PBE+U predicts that MnFeS2O8 [C2/m] has a magnetic moment of 0.75 Bohr magnetons per atom.
PBEsol predicts that bcc Fe(001) surface [#229] (9.8 Å thick) has a magnetic moment of 2.41 Bohr magnetons per atom.
PBE gives HfWNi4 [#12] (remark: doubtful: it includes the strain energy of another functional's geometry) an enthalpy of formation of -0.24 eV per atom.
PET-MAD-S 1.6+D3(BJ) (machine-learned potential) predicts that MoSeTe [#12] (remark: without LO-TO splitting) has a maximum zone-center phonon frequency (no LO-TO splitting) of 319 1/cm.
LDA predicts that InAlNSb [#160] has a lattice parameter along the a axis of 3.832 Å, a cell parameter along the c axis of 19.46 Å, a density of 5.589 g/cm3, a mean nearest-neighbour (NN) spacing of 2.135 Å and a min. internuclear distance of 1.850 Å.
HSEsol predicts that Pb4HfZrTi2O12 [I4mm] has a calculated energy gap of 2.89 eV.
PBEsol gives WSiC2(11-20) surface [#160] (9.3 Å thick) a D(E) averaged from about 0.2 eV below to about 0.2 eV above EF of 0.401 states/eV per atom.
LDA predicts that V_Al⁰ (site 3 of 3) in ordered Ga0.5Al1.5O3 [#146] (periodic cell with 40 atoms) has a mean radial displacement of the defect's first coordination shell (positive outward) of 0.169 Å and a largest host-atom relaxation distance of 0.212 Å.
PBEsol predicts that PtPd5Si3 [Amm2] has a D(E) averaged from about 0.4 eV below to about 0.4 eV above EF of 0.215 states/eV per atom.
MACE-MPA-0 (machine-learned potential) gives TiAlO3 [R3c] (remark: without LO-TO splitting) a maximum zone-center phonon frequency (no LO-TO splitting) of 678 1/cm.
AM05+U predicts that MgCd2Zn2S5 [#160] has a calculated largest Eg near the Fermi energy of 1.708 eV and a calculated energy of the lowest unoccupied state relative to the highest occupied state of 1.708 eV.
PBE+D3(BJ) predicts that ordered Mg0.2Cd0.8Se(100) surface [#119] (6.4 Å thick) has an ionization energy of 5.53 eV.
PET-OMat-S+D3(BJ) (machine-learned potential) gives BiSbS2Br2 [Pmn21] an incompressibility of 25 GPa.
HSE06@PBE gives CsHgSbSe2S [#36] a calculated energy gap of 1.65 eV.
PBEsol+D3(BJ) gives an isolated sheet of In3GaSe3S [#6] (layer count 2) (remark: doubtful) an ionization energy of 5.69 eV.
LDA predicts that Co substituting for Al in Y3AlO6 [R3] (1 in 4) has a total magnetization of the cell of 4 μB and a largest single-site spin moment (m_max) of 2.951 μB.
PET-OMat-S (machine-learned potential) gives WAl4(110) surface [#87] (4.6 Å thick) a specific surface energy of 1.57 J m-2.
PBEsol gives Au [Im-3m] a D(E) averaged from about 0.4 eV below to about 0.4 eV above EF of 0.281 states/eV per atom.
r2SCAN+D3(BJ) predicts that a sheet of W2Se3Te [C2/m] (2 layers) has an ionization energy of 5.33 eV.
PBE+D3(BJ) predicts that an isolated sheet of InAlS3 [#8] (1L) (remark: doubtful) has a CBM depth below vacuum of 5.17 eV.
PBE predicts that Pb_In (next to 1 As and 3 P) in ordered InP0.5As0.5 [#160] (substitution level 1/14) has a calculated energy of the lowest unoccupied state relative to the highest occupied state of 0.000 eV.
PBE+D3(BJ) predicts that an isolated sheet of BiTeCl [#186] (layer count 3) has a mean nearest-neighbour (NN) spacing of 2.967 Å, a height difference Δz between the highest and lowest atoms of 15.94 Å and an average interlayer spacing of 6.270 Å.
r²SCAN predicts that the (11-20) surface of Al3As2Sb [P3m1] (4.1 Å film) has an ionization energy of 5.74 eV.
AM05 predicts that ordered PtGe0.5Si0.5(010) surface [#26] (18.3 Å thick) has a work function of 4.60 eV.